First-principles data

At the r²SCAN level, Cu1 O8 P3 [C2/m] shows a hole effective mass along b of 8.2 m_e and an effective mass of holes in a direction inclined at 11° to [101] of 28 m_e.

According to HSE06, Be2 F8 K1 Tl3 [P-3m1] has a calculated direct gap E_g^dir of 5.72 eV, a calculated band gap including spin-orbit coupling of 5.46 eV and a calculated spin-orbit-corrected direct band-gap energy of 5.52 eV.

At the r²SCAN level, Ga4 Sn1 Zn2 [C2/m] shows a bare intraband plasma frequency ħω_p of 8.21 eV, a minimum Drude plasma frequency over polarization directions of 7.67 eV, an energy of the lowest plasmon mode of 13.59 eV, a plasmonic quality factor −ε_1/ε_2 at 633 nm of 1.5, an α_s (opaque sample) of 13 % and a luminous transmittance T_lum for a 10 nm thin film of 8 %.

According to r²SCAN, Y3 Zn1 [Cmcm] has a minimum Y–Zn interatomic distance of 3.01 angstrom.

According to r²SCAN, Au1 Pd4 Ti4 [I4/mmm] has a stiffness coefficient c11 of 231 GPa, a stiffness coefficient c12 of 124 GPa, a stiffness coefficient c13 of 149 GPa, a stiffness coefficient c33 of 192 GPa, a stiffness coefficient c44 of 68.6 GPa and a stiffness coefficient c66 of 43.3 GPa.

According to r²SCAN+U+rVV10, Ca1 Cl5 Li1 Mn1 [C2/c] has a calculated direct gap E_g^dir of 5.07 eV.

At the r²SCAN+U level, Eu2 Mn1 O7 Sb1 [Imma] shows an enthalpy of formation of -2.58 eV atom⁻¹.

According to r²SCAN+rVV10, As1 H1 Rb2 Zn1 [P21/m] has an average Bader volume of Rb of 30.7 Å3, an average Bader volume of Zn of 19.7 Å3, an average Bader volume of As of 43.1 Å3 and an average Bader volume of H of 14.4 Å3.